Simulation summary

At the r²SCAN level, Cu3AsSe4 (P-43m, no. 215) shows a mean Bader charge on copper atoms of 0.45 e, a mean Bader charge on arsenic atoms of 0.56 e and a mean Bader charge on selenium atoms of -0.48 e.
At the r²SCAN level, Sc3Ag2Ga (P4/mmm, no. 123) shows a mean Bader charge on scandium atoms of 1.50 e, a mean Bader charge on silver atoms of -1.50 e and a mean Bader charge on gallium atoms of -1.49 e.
According to r²SCAN, Mg2In2Sn3 (Cmmm, no. 65) has a mean Bader charge on magnesium atoms of 1.42 e, a mean Bader charge on indium atoms of -0.70 e and a mean Bader charge on tin atoms of -0.48 e.
At the r²SCAN level, Rh2SbAs (Pmc2_1, no. 26) shows a mean Bader charge on rhodium atoms of -0.29 e, a mean Bader charge on antimony atoms of 0.53 e and a mean Bader charge on arsenic atoms of 0.05 e.